Calculated properties

a-InGaZnO₄, O atom (bonded to 3 Ga; 2.43 Å from the defect) at interstitial H (charge -1; as a hydroxyl; nearest metals In at 2.5 Å, Ga at 2.6 Å, Ga at 2.7 Å, In at 2.8 Å and Ga at 2.9 Å); HSE06 on r2SCAN geometries (remark: such values missed their lab check; a learned potential made the glass; metals trap two of the electrons, and in HSE06 such forms are almost never as stable as charge +1); ¹⁷O C_Q: 5.11 MHz